Simulation summary

Formula, Case, Method, Remark, "Core-level Cl 2p3/2 binding energy (from the vacuum level of the adsorbate-free surface, calibrated to one measured line) [eV]"
amorphous HfO2 with 6.7 OH groups/nm², "Cl atom (bonded to Ge; accepting an H bond from O; one of 3 alike) of intact adsorbed GeCl4, surface coverage 0.84 nm⁻²", HSE06 ΔSCF on r2SCAN+rVV10 geometries, "its lab check passed, but had no case like this; one small patch, and a learned potential made the glass; at best metastable, as a reacted form is lower", 203.03